Simulation summary

Within ωB97M-V//r2SCAN+rVV10, tetrakis(ethylmethylamido)hafnium adsorbed on a full inhibitor layer of butylphosphonic acid (bound by BuPO3H2 + OH* → PC4H10O3* + H2O; 3.4 per nm²), less one molecule per cell, on amorphous SiO2 surface with an OH density of 4.1 nm⁻² (cell footprint 1.45 nm²) (remark: not checked against measurements; one patch of a glass that a learned potential made; the slab has a lower form) is found to have a molecular adsorption energy (negative if bound) of -1.87 eV.